1. ZrSn2Te6 [R-3]: rVV10 (remark: doubtful: it relaxed to a cell whose proportions differ from the given one's by over 8%; without LO-TO splitting) highest phonon wavenumber at q = 0 (without LO–TO splitting) 180 1/cm
2. B20 AlPt, shear strain of +2.25% between the [110] and [001] directions: EAM (force field) (remark: without LO-TO splitting) highest phonon wavenumber at q = 0 (without LO–TO splitting) 310 1/cm
3. magnesiocoulsonite (V2MgO4): DFT (PBEsol) (remark: not the ground state; without LO-TO splitting) highest phonon wavenumber at q = 0 (without LO–TO splitting) 674 1/cm
4. Ca2Rb2PAs [P4mm, no. 99]: PET-OMat-S (machine-learned potential) (remark: without LO-TO splitting) highest phonon wavenumber at q = 0 (without LO–TO splitting) 227 1/cm